First-principles data

## gaseous GaCl2(NC4H8), name: dichloro(pyrrolidino)gallium
ωB97M-V//ωB97X-D3(BJ) results
N 2p component of the MO emptied upon vertical ionization: 69 %
H 1s component of the MO emptied upon vertical ionization: 12 %
C 2p component of the MO emptied upon vertical ionization: 7 %
Ga 4p component of the MO emptied upon vertical ionization: 4 %
RMS radius of the orbital vacated by vertical ionization: 1.6 Å

## gaseous PH2(NMe2), name: (dimethylamino)phosphine
ωB97M-V//ωB97X-D3(BJ) results
N 2p component of the MO emptied upon vertical ionization: 65 %
H 1s component of the MO emptied upon vertical ionization: 25 %
RMS radius of the orbital vacated by vertical ionization: 1.6 Å

## gaseous SbMe2(NHMe), name: dimethyl(methylamido)antimony
ωB97M-V//ωB97X-D3(BJ) results
N 2p component of the MO emptied upon vertical ionization: 62 %
Sb 5p component of the MO emptied upon vertical ionization: 13 %
C 2p component of the MO emptied upon vertical ionization: 10 %
H 1s component of the MO emptied upon vertical ionization: 9 %
RMS radius of the orbital vacated by vertical ionization: 1.8 Å

## gaseous CrO2Cl(NH2), name: amidochlorodioxochromium
ωB97M-V//ωB97X-D3(BJ) results
N 2p component of the MO emptied upon vertical ionization: 52 %
Cl 3p component of the MO emptied upon vertical ionization: 34 %
O 2p component of the MO emptied upon vertical ionization: 10 %
RMS radius of the orbital vacated by vertical ionization: 1.9 Å

## gaseous HfCl3(NiPr2), name: trichloro(diisopropylamido)hafnium
ωB97M-V//ωB97X-D3(BJ) results
N 2p component of the MO emptied upon vertical ionization: 63 %
C 2p component of the MO emptied upon vertical ionization: 15 %
Hf 5d component of the MO emptied upon vertical ionization: 9 %
Cl 3p component of the MO emptied upon vertical ionization: 6 %
RMS radius of the orbital vacated by vertical ionization: 1.8 Å

## gaseous Hf(NEtMe)4, name: tetrakis(ethylmethylamido)hafnium (TEMAH)
ωB97M-V//ωB97X-D3(BJ) results
N 2p component of the MO emptied upon vertical ionization: 75 %
H 1s component of the MO emptied upon vertical ionization: 13 %
C 2p component of the MO emptied upon vertical ionization: 6 %
RMS radius of the orbital vacated by vertical ionization: 2.2 Å

## gaseous BMe2(NEtMe), name: (ethylmethylamino)dimethylborane
ωB97M-V//ωB97X-D3(BJ) results
N 2p component of the MO emptied upon vertical ionization: 62 %
H 1s component of the MO emptied upon vertical ionization: 15 %
C 2p component of the MO emptied upon vertical ionization: 11 %
B 2p component of the MO emptied upon vertical ionization: 10 %
RMS radius of the orbital vacated by vertical ionization: 1.6 Å

## gaseous GaMe2(NHtBu), name: (tert-butylamido)dimethylgallium
ωB97M-V//ωB97X-D3(BJ) results
N 2p component of the MO emptied upon vertical ionization: 76 %
C 2p component of the MO emptied upon vertical ionization: 10 %
Ga 4p component of the MO emptied upon vertical ionization: 7 %
RMS radius of the orbital vacated by vertical ionization: 1.5 Å

## gaseous GeMe3(NEtMe), name: (ethylmethylamino)trimethylgermane
ωB97M-V//ωB97X-D3(BJ) results
N 2p component of the MO emptied upon vertical ionization: 70 %
C 2p component of the MO emptied upon vertical ionization: 14 %
H 1s component of the MO emptied upon vertical ionization: 12 %
RMS radius of the orbital vacated by vertical ionization: 1.7 Å

## gaseous B(NCO)3, name: tris(isocyanato)borane
ωB97M-V//ωB97X-D3(BJ) results
N 2p component of the MO emptied upon vertical ionization: 63 %
O 2p component of the MO emptied upon vertical ionization: 32 %
RMS radius of the orbital vacated by vertical ionization: 2.3 Å

## gaseous AlF3(NHMe2), name: (dimethylamine)trifluoroaluminium
ωB97M-V//ωB97X-D3(BJ) results
N 2p component of the MO emptied upon vertical ionization: 46 %
F 2p component of the MO emptied upon vertical ionization: 20 %
H 1s component of the MO emptied upon vertical ionization: 17 %
C 2p component of the MO emptied upon vertical ionization: 12 %
RMS radius of the orbital vacated by vertical ionization: 1.9 Å

## gaseous Mo(NtBu)2Me2, name: bis(tert-butylimido)dimethylmolybdenum
ωB97M-V//ωB97X-D3(BJ) results
N 2p component of the MO emptied upon vertical ionization: 60 %
C 2p component of the MO emptied upon vertical ionization: 30 %
RMS radius of the orbital vacated by vertical ionization: 2.2 Å

## gaseous InCl3(NMe3), name: trichloro(trimethylamine)indium
ωB97M-V//ωB97X-D3(BJ) results
N 2p component of the MO emptied upon vertical ionization: 43 %
Cl 3p component of the MO emptied upon vertical ionization: 32 %
H 1s component of the MO emptied upon vertical ionization: 14 %
C 2p component of the MO emptied upon vertical ionization: 7 %
RMS radius of the orbital vacated by vertical ionization: 2.3 Å

## gaseous SnCl3(NC4H8), name: trichloro(pyrrolidino)tin
ωB97M-V//ωB97X-D3(BJ) results
N 2p component of the MO emptied upon vertical ionization: 69 %
H 1s component of the MO emptied upon vertical ionization: 15 %
C 2p component of the MO emptied upon vertical ionization: 6 %
Cl 3p component of the MO emptied upon vertical ionization: 4 %
RMS radius of the orbital vacated by vertical ionization: 1.6 Å

## gaseous YCl2(NHMe), name: dichloro(methylamido)yttrium
ωB97M-V//ωB97X-D3(BJ) results
N 2p component of the MO emptied upon vertical ionization: 75 %
H 1s component of the MO emptied upon vertical ionization: 10 %
Y 4d component of the MO emptied upon vertical ionization: 8 %
RMS radius of the orbital vacated by vertical ionization: 1.4 Å

## gaseous GeMe3(NMe2), name: (dimethylamino)trimethylgermane
ωB97M-V//ωB97X-D3(BJ) results
N 2p component of the MO emptied upon vertical ionization: 69 %
H 1s component of the MO emptied upon vertical ionization: 17 %
C 2p component of the MO emptied upon vertical ionization: 9 %
RMS radius of the orbital vacated by vertical ionization: 1.6 Å

## gaseous MoO2Cl(NEtMe), name: chloro(ethylmethylamido)dioxomolybdenum
ωB97M-V//ωB97X-D3(BJ) results
N 2p component of the MO emptied upon vertical ionization: 56 %
O 2p component of the MO emptied upon vertical ionization: 11 %
H 1s component of the MO emptied upon vertical ionization: 10 %
C 2p component of the MO emptied upon vertical ionization: 8 %
Cl 3p component of the MO emptied upon vertical ionization: 6 %
Mo 4d component of the MO emptied upon vertical ionization: 6 %